At the PBEsol ΔSCF on r2SCAN+rVV10 geometries level, a surface Zr atom (bonded to 6 O, and to Cl of the adsorbate; 1.3 Å below the adsorbate-free surface's top heavy atom; one of 2 alike) beside intact adsorbed BCl3 on clean (-111)-oriented monoclinic ZrO2 surface (adsorbate coverage of 0.75 per nm²) (remark: its lab check passed, but had no case like this; less sure for a transition metal in a compound) shows a core-level Zr 3d5/2 binding-energy shift (relative to the substrate's own line) of 0.04 eV.